r²SCAN+rVV10 on r²SCAN geometries run on extra Co atom in densified amorphous SiO₂, net charge +1, Fermi energy at midgap, cell average over ground-state sites (remark: not checked against measurements; the glass is a bond-switching model) finished: solution energy with respect to elemental bulk Co = 2.28 eV, E_sol vs. isolated Co atom = -2.62 eV
r²SCAN+rVV10 run on a rearranged form of bare C54-TiSi2(001), after adsorbing 0.6 F per nm², 1.57 nm² cell (remark: a rebuilt layer, which a real surface needn't reach) finished: mean net atomic charge (Bader) of added F with 2 Ti neighbors = -0.78 e, r(F-Ti), average bond length for added F atoms bonded to 2 Ti = 2.007 Å